Computed values

We ran r²SCAN+rVV10 on rescaled rev-vdW-DF2 geometries on a single Cu dopant replacing a host atom 4.4 Å under the Mo(110) surface (remark: the same calculation in rev-vdW-DF2 missed its lab check on pure metals) and found that its substitutional formation energy E_form (Cu supplied by solid copper, Mo removed to solid molybdenum) is 1.17 eV.
We ran RPBE on rescaled rev-vdW-DF2 geometries on Pd in place of one Si atom in the top plane of the Ni/Si-terminated NiSi(111) surface (axes b < a < c) (remark: the same calculation in rev-vdW-DF2 missed its lab check on pure metals) and found that its substitutional formation energy E_form (Pd supplied by solid palladium, Si removed to solid silicon) is 0.35 eV and its ΔE_seg (this site minus the equivalent site at 4.9 Å depth) is -0.86 eV.
We ran rev-vdW-DF2 on I in place of one Mo atom 3.1 Å below the Si-terminated tetragonal MoSi2(112) surface (remark: this method missed its lab check on pure metals; metastable, as a structure with a displaced host atom lies over 1 eV lower) and found that its incorporation energy of I in place of Mo (I supplied by gaseous HI minus ½ H2, displaced atom going to crystalline Mo) is 6.31 eV.
When Sb in place of one Pt atom 1.0 Å below the Si-terminated PtSi(011) surface (axes b < a < c, Sb relaxes off the site) is calculated with RPBE on rescaled rev-vdW-DF2 geometries (remark: the same calculation in rev-vdW-DF2 missed its lab check on pure metals), the energy change on replacing one platinum atom with antimony drawn from gaseous SbH3 less 3/2 H2, the removed atom going to solid platinum is 0.37 eV.
We ran RPBE on rescaled rev-vdW-DF2 geometries on Ru in place of one Ti atom 1.8 Å below the Si-terminated C54-TiSi2(111) surface (axes a < b < c) (remark: the same calculation in rev-vdW-DF2 missed its lab check on pure metals; the clean surface is partly reconstructed) and found that its substitutional formation energy E_form (Ru supplied by solid ruthenium, Ti removed to solid titanium) is 0.68 eV and its ΔE_seg (this site minus the equivalent site at 4.7 Å depth) is 0.08 eV.
When a single I dopant replacing a host atom 2.2 Å under the W(110) surface is calculated with BEEF-vdW on rescaled rev-vdW-DF2 geometries (remark: the same calculation in rev-vdW-DF2 missed its lab check on pure metals), the incorporation energy of I in place of W (I supplied by gaseous HI minus ½ H2, displaced atom going to crystalline W) is 5.21 eV and the ΔE_seg (this site minus the equivalent site at 4.4 Å depth) is 0.20 eV.
When As in place of one Al atom 4.3 Å below the Al/Rh-terminated RhAl(110) surface is calculated with BEEF-vdW on rescaled rev-vdW-DF2 geometries (remark: the same calculation in rev-vdW-DF2 missed its lab check on pure metals), the energy change on replacing one aluminum atom with arsenic drawn from gaseous AsH3 less 3/2 H2, the removed atom going to solid aluminum is 1.93 eV.
We ran RPBE on rescaled rev-vdW-DF2 geometries on Zn substituting for one Ir atom 4.6 Å beneath the stepped Ir(211) surface (remark: the same calculation in rev-vdW-DF2 missed its lab check on pure metals) and found that its substitutional formation energy E_form (Zn supplied by solid zinc, Ir removed to solid iridium) is 0.10 eV.
When In substituting for one Si atom at a depth of 2.5 Å in Si-terminated tetragonal WSi2(112) is calculated with r²SCAN+rVV10 on rescaled rev-vdW-DF2 geometries (remark: the same calculation in rev-vdW-DF2 missed its lab check on pure metals; metastable, as a structure with a displaced host atom lies over 1 eV lower), the energy change on replacing one silicon atom with indium drawn from gaseous InH3 less 3/2 H2, the removed atom going to solid silicon is 0.61 eV and the ΔE_seg (this site minus the equivalent site at 4.4 Å depth) is 0.28 eV.
We ran BEEF-vdW on rescaled rev-vdW-DF2 geometries on a single Cl-for-Ta substitution 0.8 Å under the terminating Si plane of TaSi2(10-12) (off-site relaxation of Cl) (remark: the same calculation in rev-vdW-DF2 missed its lab check on pure metals; metastable, as the impurity lies over 1 eV lower away from the site) and found that its incorporation energy of Cl in place of Ta (Cl supplied by gaseous HCl minus ½ H2, displaced atom going to crystalline Ta) is 1.96 eV and its ΔE_seg (this site minus the equivalent site at 4.2 Å depth) is -3.96 eV.
We ran rev-vdW-DF2 on Mn in place of one Cu atom 3.7 Å below the Cu(110) surface (remark: this method missed its lab check on pure metals) and found that its formation energy of substitutional Mn with respect to an isolated Mn atom and elemental solid Cu is -3.38 eV.
When Zn substituting for one Si atom in the outermost atomic layer of Si-terminated NbSi2(10-12) is calculated with r²SCAN+rVV10 on rescaled rev-vdW-DF2 geometries (remark: the same calculation in rev-vdW-DF2 missed its lab check on pure metals), the substitutional formation energy E_form (Zn supplied by solid zinc, Si removed to solid silicon) is 1.27 eV and the ΔE_seg (this site minus the equivalent site at 4.1 Å depth) is 0.12 eV.
When Pt in place of one Si atom in the top plane of the Si-terminated IrSi(011) surface (axes b < a < c) is calculated with BEEF-vdW on rescaled rev-vdW-DF2 geometries (remark: the same calculation in rev-vdW-DF2 missed its lab check on pure metals), the substitutional formation energy E_form (Pt supplied by solid platinum, Si removed to solid silicon) is 1.80 eV.
We ran RPBE on rescaled rev-vdW-DF2 geometries on Ge in place of one Ru atom 4.3 Å below the Al-terminated RuAl(100) surface (remark: the same calculation in rev-vdW-DF2 missed its lab check on pure metals) and found that its substitutional formation energy E_form (Ge supplied by solid germanium, Ru removed to solid ruthenium) is 0.94 eV.
When Al in place of one Ru atom 0.8 Å below the stepped Ru(10-15) surface is calculated with BEEF-vdW on rescaled rev-vdW-DF2 geometries (remark: the same calculation in rev-vdW-DF2 missed its lab check on pure metals), the substitutional formation energy E_form (Al supplied by solid aluminum, Ru removed to solid ruthenium) is -1.56 eV and the ΔE_seg (this site minus the equivalent site at 3.9 Å depth) is -0.76 eV.
We ran BEEF-vdW on rescaled rev-vdW-DF2 geometries on Ge in place of one Ti atom 4.2 Å below the Al-terminated γ-TiAl(110) surface (indices of the four-atom cell) (remark: the same calculation in rev-vdW-DF2 missed its lab check on pure metals) and found that its substitutional formation energy E_form (Ge supplied by solid germanium, Ti removed to solid titanium) is 0.23 eV.
When Ag substituting for one Rh atom 4.5 Å beneath the stepped Rh(211) surface is calculated with r²SCAN+rVV10 on rescaled rev-vdW-DF2 geometries (remark: the same calculation in rev-vdW-DF2 missed its lab check on pure metals; the slab may have a lower magnetic state), the substitutional formation energy E_form (Ag supplied by solid silver, Rh removed to solid rhodium) is 1.18 eV.
We ran RPBE on rescaled rev-vdW-DF2 geometries on a single As-for-Ta substitution 4.0 Å under the terminating Al plane of Al3Ta(110) (off-site relaxation of As) (remark: the same calculation in rev-vdW-DF2 missed its lab check on pure metals) and found that its energy change on replacing one tantalum atom with arsenic drawn from gaseous AsH3 less 3/2 H2, the removed atom going to solid tantalum is 1.82 eV.
We ran BEEF-vdW on rescaled rev-vdW-DF2 geometries on substitutional Mo at the Si site 3.0 Å below the Co/Si-terminated CoSi(100) surface (remark: the same calculation in rev-vdW-DF2 missed its lab check on pure metals; the clean slab may be magnetic) and found that its substitutional formation energy E_form (Mo supplied by solid molybdenum, Si removed to solid silicon) is 2.03 eV.
We ran RPBE on rescaled rev-vdW-DF2 geometries on the δ-Ni2Si(100) slab in which one Si atom 3.1 Å below the Ni-terminated surface is replaced by I (indexed with b < a < c) (remark: the same calculation in rev-vdW-DF2 missed its lab check on pure metals; the clean slab may be magnetic; metastable, as a structure with a displaced host atom lies lower) and found that its incorporation energy of I in place of Si (I supplied by gaseous HI minus ½ H2, displaced atom going to crystalline Si) is 4.43 eV.
We ran BEEF-vdW on rescaled rev-vdW-DF2 geometries on W_Ru in RuSi(110) (CsCl type, Ru/Si termination, depth 4.2 Å) (remark: the same calculation in rev-vdW-DF2 missed its lab check on pure metals) and found that its substitutional formation energy E_form (W supplied by solid tungsten, Ru removed to solid ruthenium) is 1.79 eV.